Simulation summary

[revPBE] Pt2Ni2GeSi3 [#6] (remark: doubtful: it includes the strain energy of another functional's geometry): formation energy = -0.5 eV per atom
[r2SCAN] Cu2Mn2AsSb [P4mm] (remark: not the ground state): magnetic moment = 1.3 μB per atom